Bi2Au2PNCl2 in R3m, #160, superlattice, 1/1 stacking by rVV10 => density of states within about 0.4 eV of the Fermi level 0.370 states/eV per atom
Ni3Pt3Mn2 in Pmmm, #47 by DFT-PBEsol => net moment 1.13 μB per atom
Mo2VTaTi2 in Imm2, #44, superlattice, 1/1 stacking by DFT-PBE => density of states within about 0.4 eV of the Fermi level 0.876 states/eV per atom
Pt2Ni in Fm-3m, #225 by LAK => density of states within about 0.4 eV of the Fermi level 0.628 states/eV per atom, spin polarisation near the Fermi level -47.96 %, largest spin moment on one atom 1.198 μB
W2Ta2TiZr in Pmma, #51, superlattice, 1/1 stacking by DFT-r2SCAN => energy of formation 0.16 eV per atom
ZrHfSiGeO8 in P2, #3, superlattice, 2/2 stacking by SevenNet-l3i5 (machine-learned potential) => bulk modulus 220 GPa
Cu2InGaO4 in P-6m2, 2 + 2 superlattice by MACE-MPA-0 (machine-learned potential) => energy of formation -1.33 eV per atom
Zn2Hg2TeSSe2 in P3m1, #156, superlattice, 3/3 stacking by DFT-PBEsol => volume 26.0 Å³ per atom
SnAgPdNi in P4/mmm, #123, superlattice, 2/2 stacking by DFT-PBEsol => density of states within about 0.4 eV of the Fermi level 0.486 states/eV per atom
W3Mo in P2/m by PW91 => density of states within about 0.4 eV of the Fermi level 0.526 states/eV per atom
PtTe2, sheet, two layers, parallel, Te over a deeper Te by PBE+D3(BJ) => density of states within about 0.2 eV of the Fermi level 0.299 states/eV per atom, binding energy of the two layers 0.719 J/m²
SnHfLaKO6 in P4mm, #99, superlattice, 1/1 stacking by MACE-MPA-0+D3(BJ) (machine-learned potential) => energy of formation -2.97 eV per atom